Calculated properties

formula & symmetry & case & measured & method & remark & result \\
\hline
CuGa$_2$Te$_4$ (101) & I$\bar{4}$2m & 15.5 Å film & - & PBEsol & - & surface energy σ 0.44 J m⁻² \\
Ti$_3$V$_2$C$_5$ (010) & C2/m & 6.3 Å film & - & r2SCAN & - & density of states N(E) averaged over approximately E$_F$ ± 0.2 eV 0.293 states/eV per atom \\
KLiHgF6 & P312 & (11-20) surface, 8.1 Å film & - & PBEsol & - & surface energy σ 0.18 J m⁻² \\
CdHg3Se4 & I-42m & Zn substituting for Cd, 1 in 4 & - & PBEsol & - & calculated HOMO-LUMO gap 0.000 eV \\
LaTe2S & Cmcm & sheet, 1 layer & - & MS0 & - & density of states N(E) averaged over approximately E$_F$ ± 0.2 eV 0.159 states/eV per atom \\
ε-Cu$_3$Sn (001) & Pmmn & 4.8 Å film & - & r2SCAN & doubtful & density of states N(E) averaged over approximately E$_F$ ± 0.2 eV 0.319 states/eV per atom \\
CaPdZnGa (11$\bar{2}$0) & R3m & 4.3 Å film & - & r2SCAN & - & ⟨d$_{NN}$⟩ 2.624 Å; film thickness (nucleus to nucleus) 2.421 Å; minimum distance between any two atoms 2.483 Å \\
ZrTiSb$_2$ (001) & P2$_1$ & 11.0 Å film & - & MS-PBEl & doubtful: it includes the strain energy of another functional's geometry & surface energy σ 1.48 J m⁻² \\
ZnAs$_2$ & Pna2$_1$ & - & ZnAs2 (monoclinic, P21/c): electron mass = 0.35 m_e & mBJ & - & electron effective mass 0.51 mₑ \\
ScInCrF$_6$ & C2 & - & - & TASK & - & largest atomic spin magnetic moment 3.878 Bohr magnetons \\
K$_2$NaSbO$_4$ & I$\bar{4}$ & - & - & LDA & - & calculated bandgap energy 2.59 eV \\
PtPdS$_4$ & C2/m & - & - & TPSS & doubtful & electron effective mass 0.54 mₑ \\
Au2Ag & Pnma & (100) surface, 11.6 Å film & - & r2SCAN+SOC & - & surface energy σ 1.15 J m⁻² \\
MgLaCu$_2$Al (100) & I$\bar{4}$m2 & 4.1 Å film & - & HSE06 & doubtful: it includes the strain energy of another functional's geometry & surface energy σ 1.08 J m⁻² \\
Y3N2 & R-3m & (11-20) surface, 3.5 Å film & - & r2SCAN & - & electron work function 2.97 eV \\
MnPd$_6$Bi & P4/mmm & - & - & r2SCAN & - & magnetic moment per atom 0.63 μ_B/atom \\